Calculated properties

Q: What does transition-state theory on optB88-vdW//r2SCAN+rVV10 give for butanal adsorbed on SiOCH, modeled as methylated amorphous SiO2 with 2.8 Si-CH3 and 1.4 OH per nm² (1.45 nm² slab cell, gas phase at 10 Pa) (remark: not checked against measurements; one patch of a glass that a learned potential made; the slab may have a lower form)?
A: The log10 of the equilibrium site occupancy (fraction of sites) by the intact molecule at 250 °C, neglecting reactions is -4.3.

Q: What does rev-vdW-DF2//r2SCAN+rVV10 give for the reaction O-H* + O-AlMeCl* → (O)2AlCl* + CH4 (later ligand exchange; following O-H* + AlMe2Cl → O-AlMeCl* + CH4; the grafted Al is bonded to one O and one OH of the surface) on amorphous InGaZnO4 with 6.9 OH per nm² (1.16 nm² cell) (remark: not checked against measurements; one patch of a glass that a learned potential made)?
A: The reaction energy ΔEr to the isolated products is 0.45 eV, the reaction energy to separated products at the most favorable site found is -0.03 eV, the ΔE(ads. products), pre-desorption reaction energy is 0.33 eV and the ΔE_des of the gaseous product is 0.12 eV.

Task: estimate the ωB97M-V//r2SCAN+rVV10 result for the etch step (*Si)Si(OH)3 + HF(g) → *SiH + SiF(OH)3(g) (HF breaking the last Si-Si back bond; once the site has reacted with 2 H2O) on Si(111) covered by 1 ML H (one per top Si atom) (in-plane supercell area: 1.15 nm2) (remark: r2SCAN+rVV10 missed its lab check on barriers).
Answer: activation energy from the adsorbed state 1.79 eV, apparent activation barrier relative to the separated reactants 1.30 eV and barrier for the reverse step, starting from the adsorbed products 3.52 eV

Q: What does rev-vdW-DF2 give for RuCl2(CO)(ads) → RuCl(CO)(ads) + Cl(ads) on Al-terminated RuAl(100) (remark: this method missed its lab check)?
A: The energy barrier for the surface reaction from the adsorbed initial state is 0.14 eV.

Task: estimate the HSE result for the nitrogen–nitrogen complex (N_i–N_i) in monoclinic hafnia (P21/c) (charge +1, spin 1/2, about C1 symmetry, nucleus: O with 1 N at 1.38 Å and 3 Hf at 2.12 to 2.52 Å, 1.38 Å from the atom with the most spin) (remark: this charge is never the stable one).
Answer: net p-electron spin within the atom's projector augmented-wave sphere 0.088 electrons

Task: estimate the RPBE on rescaled rev-vdW-DF2 geometries result for hydrogen in-diffusion at Rh(100) (H areal density 1.7 nm⁻², initial state: most stable surface site, final state: most stable subsurface site no deeper than 2.15 Å).
Answer: overall energy barrier without zero-point correction 1.07 eV

Q: What does transition-state theory on ωB97M-V//r2SCAN+rVV10 give for H2O adsorbed on a full inhibitor layer of CF3COOH (bound by CF3COOH + NH2* → C2O2F3* + NH3; 3.4 per nm²) on a-Si3N4 with an areal density of 4.3 per nm² for NH2 and 4.3 per nm² for NH (1.16 nm² slab cell, gas phase at 10 Pa) (remark: r2SCAN+rVV10 missed its lab check on layers' densities and losses; one patch of a glass that a learned potential made; the slab has a lower form)?
A: The log10 of the equilibrium site occupancy (fraction of sites) by the intact molecule at 250 °C, neglecting reactions is -5.9.

Task: estimate the transition-state theory on optB88-vdW//r2SCAN+rVV10 result for the reaction Si(nPr)(OMe)3 → Si(nPr)(OMe)2* + OMe* (Si(nPr)(OMe)3 = trimethoxy(propyl)silane) on clean (0001) surface of ruthenium (1.01 nm² slab cell, gas phase at 10 Pa) (remark: r2SCAN+rVV10 missed its lab check on sticking probabilities; the product can fall back, so it assumes a further step that takes 1 s).
Answer: log10(net TOF / s⁻¹) at 150 °C, without competing reactions 3.9, log10(net TOF / s⁻¹) at 250 °C, without competing reactions 1.9, log10(net TOF / s⁻¹) at 350 °C, without competing reactions -1.1 and log10(net TOF / s⁻¹) at 450 °C, without competing reactions -3.2

Q: What does HSE06-D3(BJ)//r2SCAN+rVV10 with a CCSD(T) cluster correction give for the reaction PH3(g) + Cl* → PH2* + HCl(g) (exchange with a surface group; the two bonds swap partners) at a surface Ge atom on Cl-covered Ge(111) (1.25 nm² cell) (remark: not checked against measurements; a higher saddle may lie on the way; the saddle covers only a later part of the step)?
A: The activation energy from the adsorbed state is 1.57 eV, the relative energy of the transition state (zero = separated reactants) is 1.43 eV, the ΔE‡_rev (adsorbed products) is 1.55 eV and the Ea,overall incl. desorption (largest energy increase from any state to a later one) is 1.57 eV.

Q: What does optB88-vdW//rev-vdW-DF2 give for AlH2I(a) → AlH2(a) + I(a) on the Mo(110) facet (remark: the same calculation in rev-vdW-DF2 missed its lab check; a bond is so stretched that an adsorbate may be little more than its pieces)?
A: The energy barrier for the surface reaction from the adsorbed initial state is 0.04 eV.

Task: estimate the ωB97M-V/SMD//B3LYP-D4 with 12 explicit outer waters plus a DLPNO-CCSD(T) correction found without them result for [SiF(OH)4]⁻ + HF = [SiF2(OH)3]⁻ + H2O (aqueous) (remark: not checked against measurements, and ωB97M-V/SMD's mean absolute error on binding constants is 1.8 log units).
Answer: log_10 K (25 °C) 5.8

Task: estimate the r2SCAN-D4//ωB97X-D3(BJ) result for the gas-phase dissociation SiMe(OEt) → Si(OEt) + CH3 (remark: not checked against measurements).
Answer: D_0 2.91 eV

Task: estimate the optB88-vdW//rev-vdW-DF2 result for the elementary step CH2C* + * → CH2* + C* on Pt(111) (remark: not checked against measurements).
Answer: reaction energy for separately adsorbed reactants and products 0.67 eV

Task: estimate the r2SCAN+rVV10 result for Cl-adsorbed Cu(100) (θ = 3.9 Cl/nm², initially adsorbate-free surface) (in-plane supercell area: 1.01 nm2) (remark: from a provisional projection).
Answer: mean Cl-Cu ICOHP for added chlorine bonded to 4 Cu -0.93 eV and average Cl–Cu ICOBI of added Cl atoms coordinated to 4 Cu 0.12